First-principles data

According to r2SCAN, trirubidium hydrogen diselenate in No. 12 has an electron density-of-states effective mass of 0.57 m_e, an effective density of states at the conduction band edge at 300 K of 1.1e+19 per cm³, an energy separation to the next conduction band of 0.98 eV, a m$_h$* of 8.1 m_e, a m$_{dh}$* of 8.4 m_e and a valence band effective density of states N$_v$ at 300 K of 6.1e+20 per cm³. According to r2SCAN, gadolinium oxycarbonate in No. 40 has an electron density-of-states effective mass of 4.2 m_e, an effective density of states at the conduction band edge at 300 K of 2.1e+20 per cm³, an energy separation to the next conduction band of the same spin of 0.00 eV, a m$_h$* of 2.9 m_e, a m$_{dh}$* of 7.6 m_e and a valence band effective density of states N$_v$ at 300 K of 5.2e+20 per cm³.